crystal, system, functional, remark, Hf 4f7/2 chemical shift referenced to the substrate's own Hf 4f7/2 line [eV], "Hf 4f7/2 core-level shift excluding final-state screening, relative to the same line of the substrate [eV]", final-state contribution to the Hf 4f7/2 core-level shift relative to the substrate peak [eV]
clean (-111)-oriented monoclinic HfO2 surface, "surface Hf atom (bonded to 6 O, and to F of the adsorbate; 1.3 Å below the adsorbate-free surface's top heavy atom; one of 2 alike) beside reacted SiF4 (split into F3Si (on Hf and O) and F (on Hf)), coverage 0.76 per nm²", r2SCAN ΔSCF on r2SCAN+rVV10 geometries, "its lab check passed, but had no case like this; other products may be lower; less sure for a transition metal in a compound", 0.10, -0.07, 0.17